DFT results

## Ga2Hf2W (P4/mbm)
r2SCAN results
Im ε_inter at ħω = 0.5 eV: 27
Im ε_inter at ħω = 0.75 eV: 31
Im ε_inter at ħω = 1 eV: 23
Im ε_inter at ħω = 1.25 eV: 22
Im ε_inter at ħω = 1.5 eV: 19
Im ε_inter at ħω = 2 eV: 11

## BaPSn (P4/nmm)
r2SCAN+rVV10 results
Im ε_inter at ħω = 3 eV: 5.8
Im ε_inter at ħω = 5 eV: 7.6